Simulation summary

DFT (LDA) predicts that AlIn3P4 [Cm] has a harmonic mean of the directional hole effective masses of 0.243 m₀.
LAK gives GeSi2O6 [C2] (remark: doubtful) a harmonic mean of the directional hole effective masses of 3.402 m₀.
DFT-PBE predicts that Ge3Si3N8 [C2] (-3% biaxial strain in the (100) plane) (remark: doubtful) has a harmonic mean of the directional hole effective masses of 1.346 m₀.
DFT (LDA) predicts that Al2PAs [R3m] (at 8 GPa) has a harmonic mean of the directional hole effective masses of 0.298 m₀.
DFT-PBE predicts that Hf4TiO10 [C2/m] (on the lattice of Hf4ZrO10) (remark: doubtful) has a harmonic mean of the directional hole effective masses of 0.731 m₀.
rev-vdW-DF2 gives orthorhombic germanium selenide a harmonic mean of the directional hole effective masses of 0.338 m₀.
DFT-PBE gives strontium titanate (SrTiO3) [P4mm] (+1.6% biaxial strain in the (001) plane) (remark: doubtful) a harmonic mean of the directional hole effective masses of 1.208 m₀.
DFT-PBE predicts that zirconium germanate (ZrGeO4) [I-4m2] (at 2 GPa) has a harmonic mean of the directional hole effective masses of 5.089 m₀.
GLLB-SC gives tetragonal zirconia (remark: doubtful) a harmonic mean of the directional hole effective masses of 2.168 m₀.
rev-vdW-DF2 predicts that MoWSe2Te2 [P-6m2] (+1% biaxial strain in the (0001) plane, other dimensions held) (remark: doubtful) has a harmonic mean of the directional hole effective masses of 1.052 m₀.
GLLB-SC gives cubic potassium cadmium fluoride (remark: doubtful) a harmonic mean of the directional hole effective masses of 0.961 m₀.
vdW-DF2 predicts that NaIO2F2 [Cmcm] (remark: doubtful) has a harmonic mean of the directional hole effective masses of 2.734 m₀.
DFT-PBEsol predicts that YAgSe2 [P212121] has a harmonic mean of the directional hole effective masses of 0.486 m₀.
DFT-PBEsol gives VLiCs2O4 [Cmc21] (-1% biaxial strain in the (001) plane) (remark: doubtful) a harmonic mean of the directional hole effective masses of 3.986 m₀.
DFT-PBEsol gives HZO (HfZrO4) [Pc] (+2% biaxial strain in the (010) plane, other dimensions held) a harmonic mean of the directional hole effective masses of 1.820 m₀, an E_strain of 13.65 meV per atom and a ⟨σ_∥⟩ (tension positive) of 10.10 GPa.
r²SCAN+rVV10 gives NbTaAl2Pb4O12 [I4/mmm] a harmonic mean of the directional hole effective masses of 0.481 m₀, a Hill shear modulus of 114.9 GPa, a Young's modulus E in the Hill approximation of 288.5 GPa, an elastic stiffness coefficient c11 of 358.5 GPa and an elastic stiffness coefficient c12 of 123.9 GPa.